Simulation summary

Crystal  Space group  System  Functional  Remark  Electron effective mass m* [mₑ]
C14H8Se2  Pbca  at 4 GPa  LDA  -  1.47
C26H10F4S4  P21/c  at 1.5 GPa  r2SCAN+D3(BJ)  -  8.98
NaAg3HfS4  Ima2  -  PBEsol  -  0.40
BaSiO3  R-3m  +1.5% biaxial strain in the (0001) plane  r2SCAN  -  0.41
Li2AgF3  P-3m1  -  LDA  -  1.10
LiCa2AgCl6  R3  +2% biaxial strain in the (0001) plane, other dimensions held  PBEsol  -  0.48
alpha-oxygen  -  at 4.5 GPa  r2SCAN+D3(BJ)  -  1.55
Zn7HgSe7Te  P3m1  -1% uniaxial strain along [0001]  PBEsol  doubtful: the gap is so narrow that the bands may be inverted  0.06
tetragonal zircon bismuth vanadate  I41/amd  +2.4% biaxial strain in (001), no Poisson relaxation  PBEsol  -  1.39
tetragonal calcium titanate  -  -2.25% axial strain along [001] at fixed cross-section  mTASK  doubtful  0.80
γ-magnesium orthogermanate  -  -  optB88-vdW  -  0.30
CuNaS  P63/mmc  -  PBEsol  -  0.09
CdCu2SiTe4  Ama2  -  PBEsol  doubtful: the gap is so narrow that the bands may be inverted  0.07
β-tin selenide  -  -  r2SCAN  -  0.19
Hg2PbS3  P3m1  -  r2SCAN  -  0.16
TiS3 (titanium trisulfide)  P21/m  [010]–[001] shear strain: +4.5%  r2SCAN+D3(BJ)  -  0.86